We ran PBE on monoclinic cobalt monogermanide (100) (C2/m) (d_slab = 5.8 Å) and found that its surface energy is 1.71 J/m2.
We ran PET-OMat-S (machine-learned potential) on K3AgSe2O8 (P-3m1) and found that its volume is 17.3 Å³/atom.